{"formula": "HfTiZr2O8", "sg": "P1", "xc": "DFT (LDA)", "remark": "doubtful: it includes the strain energy of another functional's geometry", "mixing enthalpy with respect to Pc HfZrO4 and Pc TiZrO4 [meV atom⁻¹]": 17.22}